Simulation summary

Compound	Symmetry	Case	Method	Remark	Result
In3AlAs4	P-43m	Au atom occupying an Al lattice site (Au_Al), ordered alloy, chemical potentials referenced to the elemental phases	HSE06	not checked against measurements	defect formation energy E^f for a mid-gap Fermi level 2.80 eV; ground-state defect charge for EF − EV = Eg/2 -1 e; formation energy (charge -1, Fermi level at VBM) 3.32 eV; formation energy (charge -2, Fermi level at VBM) 4.11 eV
InAlP2	P-4m2	K at an interstitial site (K_i), atoms exchanged with reservoirs of the pure elements	rev-vdW-DF2 with HSE06 band edges	a lower state may be missing; not checked against measurements	defect formation energy E^f for a mid-gap Fermi level 2.49 eV; ground-state defect charge for EF − EV = Eg/2 1 e